Computed values

amorphous HfO$_{2}$ surface at a coverage of 6.7 OH per nm², C atom (bonded to 3 H and C; one of 2 alike) of intact adsorbed HNEt2, surface coverage 0.84 nm⁻²; r2SCAN ΔSCF on r2SCAN+rVV10 geometries (remark: its lab check passed, but had no case like this; one small patch, and a learned potential made the glass); core-level C 1s binding energy (from the vacuum level of the adsorbate-free surface, calibrated to one measured line) 289.66 eV
(101)-oriented α-cristobalite SiO$_{2}$ with 4.9 × 10¹⁴ surface OCH$_{3}$ groups/cm², surface C atom (bonded to 3 H, and to N of the adsorbate; 0.5 Å above the adsorbate-free surface's top heavy atom) beside reacted aniline (split into C7H9N (with CH3 from the slab, with no bond to the surface) and H (on O)), surface coverage 0.61 nm⁻²; r2SCAN ΔSCF on r2SCAN+rVV10 geometries (remark: its lab check passed, but had no case like this; other products may be lower); core-level C 1s binding energy (from the vacuum level of the adsorbate-free surface, calibrated to one measured line) 290.43 eV
bare Mo(110), C atom (bonded to 3 H and O; one of 3 alike) of intact adsorbed Si(nPr)(OMe)3, coverage 0.65 per nm²; PBEsol ΔSCF on r2SCAN+rVV10 geometries (remark: its lab check passed, but had no case like this; at best metastable, as a reacted form is lower); core-level C 1s binding energy (from the Fermi level, calibrated to one measured line) 286.59 eV
distorted cubic TaN(100) without adsorbates, C atom (in C3H9Si; bonded to 3 H and Si; one of 3 alike) of reacted SiMe3(OMe) (split into C3H9Si (on N) and CH3O (on Ta)), surface coverage 0.65 nm⁻²; PBEsol ΔSCF on r2SCAN+rVV10 geometries (remark: its lab check passed, but had no case like this; the thin slab distorts; the surface is metastable, as it has a lower form; the slab is probably too thin, so it may be 0.4 eV off; other products may be lower); core-level C 1s binding energy (from the Fermi level, calibrated to one measured line) 284.95 eV
pristine α-Al$_{2}$O$_{3}$(0001), C atom (in C11H10Co2O5; bonded to O and Co; one of 5 alike) of the adsorbed product of the step CCTBA → CO* + C11H10Co2O5* (CCTBA dissociates at its Co-C bond), surface coverage 0.73 nm⁻²; PBEsol ΔSCF on r2SCAN+rVV10 geometries (remark: its lab check passed, but had no case like this; the product may have lower forms; less sure, as electrons probably drifted into a level that the hole pulls down); core-level C 1s binding energy (from the vacuum level of the adsorbate-free surface, calibrated to one measured line) 292.20 eV
hydroxylated anatase TiO2(001), with 4.7 terminal OH per nm², C atom (in C11H18OTi; bonded to 3 H and C; one of 5 alike) of the adsorbed product of the step O-H* + O-Ti(C5Me5)(OMe)2* → (O)2Ti(C5Me5)(OMe)* + MeOH (earlier: Ti(C5Me5)(OMe)3 binds at O-H and loses OMe as MeOH), coverage 0.78 per nm²; PBEsol ΔSCF on r2SCAN+rVV10 geometries (remark: its lab check passed, but had no case like this; the real surface's full reconstruction is left out; the product may have lower forms); core-level C 1s binding energy (from the vacuum level of the adsorbate-free surface, calibrated to one measured line) 290.26 eV
clean Ru(0001) surface, C atom (bonded to 2 H and 2 C, and to Ru of the surface) of intact adsorbed CpH, surface coverage 0.99 nm⁻²; r2SCAN ΔSCF on r2SCAN+rVV10 geometries (remark: its lab check passed, but had no case like this); core-level C 1s binding energy (from the Fermi level, calibrated to one measured line) 284.78 eV
beta-Si$_{3}$N$_{4}$ (0001) (clean surface), C atom (bonded to 3 H and C; C-C 1.52 Å) of intact adsorbed GaEt3, surface coverage 0.67 nm⁻²; PBEsol ΔSCF on r2SCAN+rVV10 geometries (remark: its lab check passed, but had no case like this; the surface is metastable, as it has a lower form; partly dissociated, with a bond stretched by over 18%; at best metastable, as a reacted form is lower); core-level C 1s binding energy (from the vacuum level of the adsorbate-free surface, calibrated to one measured line) 290.79 eV
hydroxylated wurtzite ZnO(10-10) slab with surface densities of 3.0 terminal OH, 3.0 bridging OH and 3.0 H$_{2}$O per nm², C atom (in C3H9Si; bonded to 3 H and Si; one of 3 alike) of the adsorbed product of the step O-H* + SiMe3(NMe2) → O-SiMe3* + HNMe2, surface coverage 0.75 nm⁻²; PBEsol ΔSCF on r2SCAN+rVV10 geometries (remark: its lab check passed, but had no case like this; the product may have lower forms); core-level C 1s binding energy (from the vacuum level of the adsorbate-free surface, calibrated to one measured line) 288.61 eV
clean monoclinic ZrO$_{2}$(-111) surface, C atom (in C2F3O2; bonded to 2 O and C) of reacted CF3COOH (split into C2F3O2 (on Zr) and H (on O)), surface coverage 0.75 nm⁻²; r2SCAN ΔSCF on r2SCAN+rVV10 geometries (remark: its lab check passed, but had no case like this; other products may be lower; less sure, as electrons probably drifted into a level that the hole pulls down); core-level C 1s binding energy (from the vacuum level of the adsorbate-free surface, calibrated to one measured line) 294.06 eV
Si(100)-(2×1), with one OH and one H on each dimer, and every OH on the same side of the row, C atom (in a molecule with no bond to the surface; bonded to H and 2 N) of intact adsorbed imidazole, coverage 0.85 per nm²; r2SCAN ΔSCF on r2SCAN+rVV10 geometries (remark: the surface is metastable, as it has a lower form); core-level C 1s binding energy (from the vacuum level of the adsorbate-free surface, calibrated to one measured line) 291.49 eV
bare TiN (100) substrate, C atom (bonded to 3 H and O; one of 3 alike) of intact adsorbed Si(nPr)(OMe)3, surface coverage 0.56 nm⁻²; r2SCAN ΔSCF on r2SCAN+rVV10 geometries (remark: its lab check passed, but had no case like this; the hole is probably overscreened in this small cell); core-level C 1s binding energy (from the Fermi level, calibrated to one measured line) 287.59 eV
AlN(0001) with 0.75 F per top-layer Al atom, C atom (bonded to H and 2 C; one of 3 alike) of intact adsorbed pyridine, surface coverage 1.00 nm⁻²; HSE06 ΔSCF on r2SCAN+rVV10 geometries (remark: its lab check passed, but had no case like this; the slab has an unscreened polarization field; the slab's own field lowers the top's lines by roughly 0.55 eV against the substrate's; a bond of the surface opens); core-level C 1s binding energy (from the vacuum level of the adsorbate-free surface, calibrated to one measured line) 290.82 eV
(111) facet of In$_{2}$O$_{3}$ in the bixbyite structure, hydroxylated to 3.4 bridging OH per nm², C atom (in C2H3O2; bonded to 3 H and C) of reacted acetic acid (split into C2H3O2 (on In) and H (on O)), surface coverage 0.56 nm⁻²; PBEsol ΔSCF on r2SCAN+rVV10 geometries (remark: other products may be lower); core-level C 1s binding energy (from the vacuum level of the adsorbate-free surface, calibrated to one measured line) 289.96 eV
0.25 ML O(fcc)/Ir(111)-(2×2), C atom (bonded to 3 H and N; C-N 1.46 Å; one of 3 alike) of intact adsorbed Al(NMe2)3, surface coverage 0.98 nm⁻²; r2SCAN ΔSCF on r2SCAN+rVV10 geometries (remark: its lab check passed, but had no case like this); core-level C 1s binding energy (from the Fermi level, calibrated to one measured line) 285.33 eV
clean Cu(111) surface, C atom (in CH3N; bonded to 3 H and N) of the adsorbed product of the step NMe2* → NMe* + CH3* (earlier: NMe2 is adsorbed alone), surface coverage 1.14 nm⁻²; RPBE ΔSCF on r2SCAN+rVV10 geometries (remark: its lab check passed, but had no case like this; the product may have lower forms); core-level C 1s binding energy (from the Fermi level, calibrated to one measured line) 284.99 eV
hydroxylated hexagonal La2O3(0001), with 10.0 OH per nm², C atom (in C9H24N3Zr; bonded to 3 H and C; one of 3 alike) of the adsorbed product of the step O-H* + Zr(NEtMe)4 → O-Zr(NEtMe)3* + HNEtMe, coverage 0.83 per nm²; r2SCAN ΔSCF on r2SCAN+rVV10 geometries (remark: its lab check passed, but had no case like this; one of several forms of this termination; the surface is metastable, as it has a lower form; the product may have lower forms; a little less sure, as it converged slowly); core-level C 1s binding energy (from the vacuum level of the adsorbate-free surface, calibrated to one measured line) 288.84 eV
amorphous Ta2O5 with 4.7 OH per nm², C atom (in C9H24N3Zr; bonded to 2 H, N and C; one of 3 alike) of the adsorbed product of the step O-H* + Zr(NEtMe)4 → O-Zr(NEtMe)3* + HNEtMe, coverage 0.79 per nm²; PBEsol ΔSCF on r2SCAN+rVV10 geometries (remark: its lab check passed, but had no case like this; one small patch, and a learned potential made the glass; the surface is metastable, as it has a lower form; the product may have lower forms); core-level C 1s binding energy (from the vacuum level of the adsorbate-free surface, calibrated to one measured line) 290.05 eV
bare RuAl (110) substrate, C atom (bonded to 2 H and C, and to Ru of the surface) of intact adsorbed (2,4-dimethylpentadienyl)(ethylcyclopentadienyl)ruthenium, surface coverage 1.00 nm⁻²; RPBE ΔSCF on r2SCAN+rVV10 geometries (remark: its lab check passed, but had no case like this; partly dissociated, with a bond stretched by over 18%); core-level C 1s binding energy (from the Fermi level, calibrated to one measured line) 283.90 eV
amorphous InGaZnO$_{4}$ surface at a coverage of 6.9 OH per nm², C atom (in C7H12NOZr; bonded to H, 2 C and Zr; one of 5 alike) of the adsorbed product of the step O-Zr(C5H5)(NMe2)2* + H2O → O-Zr(C5H5)(NMe2)(OH)* + HNMe2 (earlier: ZrCp(NMe2)3 binds at O-H and loses NMe2 as HNMe2), surface coverage 0.86 nm⁻²; HSE06 ΔSCF on r2SCAN+rVV10 geometries (remark: its lab check passed, but had no case like this; one small patch, and a learned potential made the glass; the surface is metastable, as it has a lower form; the product may have lower forms); core-level C 1s binding energy (from the vacuum level of the adsorbate-free surface, calibrated to one measured line) 289.28 eV